DFT results

Calculations on an isolated sheet of Sb3 Sn1 Te6 (space group Cm) (layer count 1) with r2SCAN+SOC yield a N(E) within ~0.2 eV of EF of 0.370 states/eV per atom.

With r2SCANh, we obtain for Ag2 Ge1 Hg1 S2 Se2 (space group C2) a calculated max. energy gap near EF of 0.852 eV and a calculated energy gap between occupied and unoccupied states of 0.852 eV.